DFT results

## orthorhombic Ba4Mg2AgAuSn4 in Imm2
GGA-PBEsol results
remark: doubtful: it relaxed to a cell whose proportions differ from the given one's by over 8%
bulk modulus B: 34 GPa

## rhombohedral RbGaC2O6 in R-3, in the RbAlC2O6 lattice
r²SCAN+D3(BJ) results
remark: without LO-TO splitting
highest Γ-point phonon frequency: 1443 cm^-1